L12 Cu3Pd in #221, niobium incorporated on the palladium sublattice, 1-in-8 replacement | DFT (PBEsol) | substitution energy E_sub 1.3 eV
wurtzite ZnTe, mercury incorporated on the zinc sublattice, 1-in-18 replacement | vdW-DF3-opt1 (remark: doubtful: it includes the strain energy of another functional's geometry) | substitution energy E_sub 0.8 eV